First-principles data

At the RPBE level, epitaxial V strained to the in-plane lattice of Al(100) (remark: the same calculation in r2SCAN+rVV10 missed its lab check on wetting) shows an energy change per atom on transferring metal from its unstrained bulk to monolayer 1 (negative when it wets) of 0.82 eV, a ΔE_f (ML 2) per atom vs. unstrained bulk metal of -0.10 eV, a ΔE_f (ML 3) per atom vs. unstrained bulk metal of 0.04 eV, a formation energy of the first monolayer per unit area, from the bulk metal and the bare substrate of 1.59 J/m2, a cohesive energy per atom of the first monolayer on the substrate, including film–substrate bonding, vs. free atoms (positive = bound) of 4.01 eV and a first-monolayer subsurface energy relative to the surface overlayer, per atom (negative if burial is favoured) of -0.97 eV.
According to DFT-PBEsol, epitaxial Os strained to the in-plane lattice of Cu(100) (remark: the same calculation in r2SCAN+rVV10 missed its lab check on wetting) has an energy change per atom on transferring metal from its unstrained bulk to monolayer 1 (negative when it wets) of 1.42 eV, a ΔE_f (ML 2) per atom vs. unstrained bulk metal of 0.74 eV, a ΔE_f (ML 3) per atom vs. unstrained bulk metal of 0.55 eV, a formation energy of the first monolayer per unit area, from the bulk metal and the bare substrate of 3.58 J/m2, a cohesive energy per atom of the first monolayer on the substrate, including film–substrate bonding, vs. free atoms (positive = bound) of 8.04 eV and a first-monolayer subsurface energy relative to the surface overlayer, per atom (negative if burial is favoured) of -0.30 eV.
According to RPBE, pseudomorphic Ta on bare cubic TaN(100) (remark: the same calculation in r2SCAN+rVV10 missed its lab check on wetting; depends on the slab's thickness, as the crystal is unstable; a soft, vacancy-free slab, unlike the real crystal; the slab's layers can slide, which moves energies by 0.2 eV) has an energy change per atom on transferring metal from its unstrained bulk to monolayer 1 (negative when it wets) of 0.74 eV, a ΔE_f (ML 2) per atom vs. unstrained bulk metal of -0.10 eV, a formation energy of the first monolayer per unit area, from the bulk metal and the bare substrate of 1.24 J/m2 and a cohesive energy per atom of the first monolayer on the substrate, including film–substrate bonding, vs. free atoms (positive = bound) of 6.73 eV.
According to rev-vdW-DF2, pseudomorphic Rh on Zr(0001) (remark: the same calculation in r2SCAN+rVV10 missed its lab check on wetting) has an energy change per atom on transferring metal from its unstrained bulk to monolayer 1 (negative when it wets) of -0.67 eV, a ΔE_f (ML 2) per atom vs. unstrained bulk metal of 1.41 eV, a ΔE_f (ML 3) per atom vs. unstrained bulk metal of 0.44 eV, a formation energy of the first monolayer per unit area, from the bulk metal and the bare substrate of -1.21 J/m2, a cohesive energy per atom of the first monolayer on the substrate, including film–substrate bonding, vs. free atoms (positive = bound) of 6.78 eV and a first-monolayer subsurface energy relative to the surface overlayer, per atom (negative if burial is favoured) of -0.20 eV.
At the DFT-PBEsol level, pseudomorphic Ni on Ru(0001) (remark: the same calculation in r2SCAN+rVV10 missed its lab check on wetting) shows an energy change per atom on transferring metal from its unstrained bulk to monolayer 1 (negative when it wets) of -0.05 eV, a ΔE_f (ML 2) per atom vs. unstrained bulk metal of 0.23 eV, a ΔE_f (ML 3) per atom vs. unstrained bulk metal of 0.22 eV, a formation energy of the first monolayer per unit area, from the bulk metal and the bare substrate of -0.12 J/m2, a cohesive energy per atom of the first monolayer on the substrate, including film–substrate bonding, vs. free atoms (positive = bound) of 5.50 eV and a first-monolayer subsurface energy relative to the surface overlayer, per atom (negative if burial is favoured) of 0.55 eV.
At the r2SCAN+rVV10 level, epitaxial Fe strained to the in-plane lattice of Cu(110) (remark: this method missed its lab check on wetting) shows an energy change per atom on transferring metal from its unstrained bulk to monolayer 1 (negative when it wets) of 0.74 eV, a ΔE_f (ML 2) per atom vs. unstrained bulk metal of -0.08 eV, a ΔE_f (ML 3) per atom vs. unstrained bulk metal of 0.10 eV, a formation energy of the first monolayer per unit area, from the bulk metal and the bare substrate of 1.33 J/m2, a cohesive energy per atom of the first monolayer on the substrate, including film–substrate bonding, vs. free atoms (positive = bound) of 4.14 eV and a first-monolayer subsurface energy relative to the surface overlayer, per atom (negative if burial is favoured) of -0.21 eV.
At the r2SCAN+rVV10 level, pseudomorphic Pt on Au(100) (remark: this method missed its lab check on wetting) shows an energy change per atom on transferring metal from its unstrained bulk to monolayer 1 (negative when it wets) of 0.74 eV, a ΔE_f (ML 2) per atom vs. unstrained bulk metal of 0.02 eV, a ΔE_f (ML 3) per atom vs. unstrained bulk metal of -0.01 eV, a formation energy of the first monolayer per unit area, from the bulk metal and the bare substrate of 1.42 J/m2, a cohesive energy per atom of the first monolayer on the substrate, including film–substrate bonding, vs. free atoms (positive = bound) of 5.37 eV and a first-monolayer subsurface energy relative to the surface overlayer, per atom (negative if burial is favoured) of -0.54 eV.
At the DFT-PBEsol level, epitaxial Os strained to the in-plane lattice of Rh(111) (remark: the same calculation in r2SCAN+rVV10 missed its lab check on wetting) shows an energy change per atom on transferring metal from its unstrained bulk to monolayer 1 (negative when it wets) of 0.42 eV, a ΔE_f (ML 2) per atom vs. unstrained bulk metal of -0.07 eV, a ΔE_f (ML 3) per atom vs. unstrained bulk metal of 0.05 eV, a formation energy of the first monolayer per unit area, from the bulk metal and the bare substrate of 1.10 J/m2, a cohesive energy per atom of the first monolayer on the substrate, including film–substrate bonding, vs. free atoms (positive = bound) of 9.04 eV and a first-monolayer subsurface energy relative to the surface overlayer, per atom (negative if burial is favoured) of -0.40 eV.
At the r2SCAN+rVV10 level, pseudomorphic Au on bare MgO(100) (remark: this method missed its lab check on wetting) shows an energy change per atom on transferring metal from its unstrained bulk to monolayer 1 (negative when it wets) of 1.10 eV, a ΔE_f (ML 2) per atom vs. unstrained bulk metal of 0.01 eV, a ΔE_f (ML 3) per atom vs. unstrained bulk metal of -0.03 eV, a formation energy of the first monolayer per unit area, from the bulk metal and the bare substrate of 1.99 J/m2 and a cohesive energy per atom of the first monolayer on the substrate, including film–substrate bonding, vs. free atoms (positive = bound) of 2.72 eV.
According to rev-vdW-DF2, epitaxial Os strained to the in-plane lattice of Ni(110) (remark: the same calculation in r2SCAN+rVV10 missed its lab check on wetting; the program warned about an electronic state) has an energy change per atom on transferring metal from its unstrained bulk to monolayer 1 (negative when it wets) of 1.12 eV, a ΔE_f (ML 2) per atom vs. unstrained bulk metal of 0.65 eV, a ΔE_f (ML 3) per atom vs. unstrained bulk metal of 0.97 eV, a formation energy of the first monolayer per unit area, from the bulk metal and the bare substrate of 2.07 J/m2, a cohesive energy per atom of the first monolayer on the substrate, including film–substrate bonding, vs. free atoms (positive = bound) of 7.60 eV and a first-monolayer subsurface energy relative to the surface overlayer, per atom (negative if burial is favoured) of -0.68 eV.
According to RPBE, epitaxial Ir strained to the in-plane lattice of Al(100) (remark: the same calculation in r2SCAN+rVV10 missed its lab check on wetting) has an energy change per atom on transferring metal from its unstrained bulk to monolayer 1 (negative when it wets) of -0.27 eV, a ΔE_f (ML 2) per atom vs. unstrained bulk metal of 0.67 eV, a ΔE_f (ML 3) per atom vs. unstrained bulk metal of -0.10 eV, a formation energy of the first monolayer per unit area, from the bulk metal and the bare substrate of -0.53 J/m2, a cohesive energy per atom of the first monolayer on the substrate, including film–substrate bonding, vs. free atoms (positive = bound) of 6.80 eV and a first-monolayer subsurface energy relative to the surface overlayer, per atom (negative if burial is favoured) of -1.28 eV.
At the DFT-PBEsol level, epitaxial Re strained to the in-plane lattice of Ag(100) (remark: the same calculation in r2SCAN+rVV10 missed its lab check on wetting) shows an energy change per atom on transferring metal from its unstrained bulk to monolayer 1 (negative when it wets) of 2.93 eV, a ΔE_f (ML 2) per atom vs. unstrained bulk metal of -0.85 eV, a ΔE_f (ML 3) per atom vs. unstrained bulk metal of 0.63 eV, a formation energy of the first monolayer per unit area, from the bulk metal and the bare substrate of 5.71 J/m2, a cohesive energy per atom of the first monolayer on the substrate, including film–substrate bonding, vs. free atoms (positive = bound) of 5.86 eV and a first-monolayer subsurface energy relative to the surface overlayer, per atom (negative if burial is favoured) of -0.93 eV.
At the DFT-PBEsol level, epitaxial Mo strained to the in-plane lattice of Ir(110) (remark: the same calculation in r2SCAN+rVV10 missed its lab check on wetting) shows an energy change per atom on transferring metal from its unstrained bulk to monolayer 1 (negative when it wets) of -0.40 eV, a ΔE_f (ML 2) per atom vs. unstrained bulk metal of 0.37 eV, a ΔE_f (ML 3) per atom vs. unstrained bulk metal of 0.21 eV, a formation energy of the first monolayer per unit area, from the bulk metal and the bare substrate of -0.62 J/m2, a cohesive energy per atom of the first monolayer on the substrate, including film–substrate bonding, vs. free atoms (positive = bound) of 7.52 eV and a first-monolayer subsurface energy relative to the surface overlayer, per atom (negative if burial is favoured) of -0.44 eV.
At the RPBE level, epitaxial Zn strained to the in-plane lattice of Nb(110) (remark: the same calculation in r2SCAN+rVV10 missed its lab check on wetting) shows an energy change per atom on transferring metal from its unstrained bulk to monolayer 1 (negative when it wets) of -0.51 eV, a ΔE_f (ML 2) per atom vs. unstrained bulk metal of -0.01 eV, a ΔE_f (ML 3) per atom vs. unstrained bulk metal of 0.02 eV, a formation energy of the first monolayer per unit area, from the bulk metal and the bare substrate of -1.04 J/m2, a cohesive energy per atom of the first monolayer on the substrate, including film–substrate bonding, vs. free atoms (positive = bound) of 1.25 eV and a first-monolayer subsurface energy relative to the surface overlayer, per atom (negative if burial is favoured) of 0.92 eV.
According to rev-vdW-DF2, pseudomorphic Ta on Re(0001) (remark: the same calculation in r2SCAN+rVV10 missed its lab check on wetting) has an energy change per atom on transferring metal from its unstrained bulk to monolayer 1 (negative when it wets) of 0.15 eV, a ΔE_f (ML 2) per atom vs. unstrained bulk metal of 0.21 eV, a ΔE_f (ML 3) per atom vs. unstrained bulk metal of 0.27 eV, a formation energy of the first monolayer per unit area, from the bulk metal and the bare substrate of 0.35 J/m2, a cohesive energy per atom of the first monolayer on the substrate, including film–substrate bonding, vs. free atoms (positive = bound) of 8.11 eV and a first-monolayer subsurface energy relative to the surface overlayer, per atom (negative if burial is favoured) of 0.22 eV.
According to r2SCAN+rVV10, pseudomorphic Mo on W(100) (remark: this method missed its lab check on wetting; the slab's magnetism may be an artefact) has an energy change per atom on transferring metal from its unstrained bulk to monolayer 1 (negative when it wets) of -0.55 eV, a ΔE_f (ML 2) per atom vs. unstrained bulk metal of -0.01 eV, a ΔE_f (ML 3) per atom vs. unstrained bulk metal of -0.03 eV, a formation energy of the first monolayer per unit area, from the bulk metal and the bare substrate of -0.88 J/m2, a cohesive energy per atom of the first monolayer on the substrate, including film–substrate bonding, vs. free atoms (positive = bound) of 6.54 eV and a first-monolayer subsurface energy relative to the surface overlayer, per atom (negative if burial is favoured) of 0.50 eV.
According to DFT-PBEsol, epitaxial Ag strained to the in-plane lattice of Ir(100) (remark: the same calculation in r2SCAN+rVV10 missed its lab check on wetting) has an energy change per atom on transferring metal from its unstrained bulk to monolayer 1 (negative when it wets) of -0.53 eV, a ΔE_f (ML 2) per atom vs. unstrained bulk metal of 0.00 eV, a ΔE_f (ML 3) per atom vs. unstrained bulk metal of 0.03 eV, a formation energy of the first monolayer per unit area, from the bulk metal and the bare substrate of -1.15 J/m2, a cohesive energy per atom of the first monolayer on the substrate, including film–substrate bonding, vs. free atoms (positive = bound) of 3.61 eV and a first-monolayer subsurface energy relative to the surface overlayer, per atom (negative if burial is favoured) of 1.68 eV.
At the r2SCAN+rVV10 level, epitaxial Cu strained to the in-plane lattice of Al(111) (remark: this method missed its lab check on wetting) shows an energy change per atom on transferring metal from its unstrained bulk to monolayer 1 (negative when it wets) of 0.26 eV, a ΔE_f (ML 2) per atom vs. unstrained bulk metal of 0.20 eV, a ΔE_f (ML 3) per atom vs. unstrained bulk metal of 0.20 eV, a formation energy of the first monolayer per unit area, from the bulk metal and the bare substrate of 0.59 J/m2, a cohesive energy per atom of the first monolayer on the substrate, including film–substrate bonding, vs. free atoms (positive = bound) of 3.88 eV and a first-monolayer subsurface energy relative to the surface overlayer, per atom (negative if burial is favoured) of -0.38 eV.
At the RPBE level, epitaxial V strained to the in-plane lattice of Ti(0001) (remark: the same calculation in r2SCAN+rVV10 missed its lab check on wetting; the slab's magnetism may be an artefact; a layer relaxed to another structure in this method) shows an energy change per atom on transferring metal from its unstrained bulk to monolayer 1 (negative when it wets) of 0.44 eV, a ΔE_f (ML 2) per atom vs. unstrained bulk metal of 0.06 eV, a formation energy of the first monolayer per unit area, from the bulk metal and the bare substrate of 0.93 J/m2, a cohesive energy per atom of the first monolayer on the substrate, including film–substrate bonding, vs. free atoms (positive = bound) of 4.39 eV and a first-monolayer subsurface energy relative to the surface overlayer, per atom (negative if burial is favoured) of -0.07 eV.
At the r2SCAN+rVV10 level, pseudomorphic Pb on 1L-WSe2 (remark: this method missed its lab check on wetting) shows an energy change per atom on transferring metal from its unstrained bulk to monolayer 1 (negative when it wets) of 0.50 eV, a ΔE_f (ML 2) per atom vs. unstrained bulk metal of -0.13 eV, a ΔE_f (ML 3) per atom vs. unstrained bulk metal of 0.16 eV, a formation energy of the first monolayer per unit area, from the bulk metal and the bare substrate of 0.85 J/m2 and a cohesive energy per atom of the first monolayer on the substrate, including film–substrate bonding, vs. free atoms (positive = bound) of 2.60 eV.
At the rev-vdW-DF2 level, epitaxial V strained to the in-plane lattice of Ir(100) (remark: the same calculation in r2SCAN+rVV10 missed its lab check on wetting) shows an energy change per atom on transferring metal from its unstrained bulk to monolayer 1 (negative when it wets) of -0.41 eV, a formation energy of the first monolayer per unit area, from the bulk metal and the bare substrate of -0.89 J/m2 and a first-monolayer subsurface energy relative to the surface overlayer, per atom (negative if burial is favoured) of -1.05 eV.
At the RPBE level, Cu grown pseudomorphically on clean WC(0001) with W termination (remark: the same calculation in r2SCAN+rVV10 missed its lab check on wetting) shows an energy change per atom on transferring metal from its unstrained bulk to monolayer 1 (negative when it wets) of -0.24 eV, a ΔE_f (ML 2) per atom vs. unstrained bulk metal of 0.02 eV, a ΔE_f (ML 3) per atom vs. unstrained bulk metal of 0.13 eV, a formation energy of the first monolayer per unit area, from the bulk metal and the bare substrate of -0.52 J/m2 and a cohesive energy per atom of the first monolayer on the substrate, including film–substrate bonding, vs. free atoms (positive = bound) of 3.28 eV.
According to r2SCAN+rVV10, pseudomorphic Pd on Ta(100) (remark: this method missed its lab check on wetting; this method wrongly makes the bulk metal magnetic) has an energy change per atom on transferring metal from its unstrained bulk to monolayer 1 (negative when it wets) of -1.39 eV, a ΔE_f (ML 2) per atom vs. unstrained bulk metal of -0.29 eV, a ΔE_f (ML 3) per atom vs. unstrained bulk metal of 0.19 eV and a formation energy of the first monolayer per unit area, from the bulk metal and the bare substrate of -2.05 J/m2.
At the r2SCAN+rVV10 level, pseudomorphic Re on Pt(111) (remark: this method missed its lab check on wetting; the slab's magnetism may be an artefact) shows an energy change per atom on transferring metal from its unstrained bulk to monolayer 1 (negative when it wets) of 0.57 eV, a ΔE_f (ML 2) per atom vs. unstrained bulk metal of -0.42 eV, a ΔE_f (ML 3) per atom vs. unstrained bulk metal of 0.09 eV, a formation energy of the first monolayer per unit area, from the bulk metal and the bare substrate of 1.37 J/m2, a cohesive energy per atom of the first monolayer on the substrate, including film–substrate bonding, vs. free atoms (positive = bound) of 7.39 eV and a first-monolayer subsurface energy relative to the surface overlayer, per atom (negative if burial is favoured) of -0.89 eV.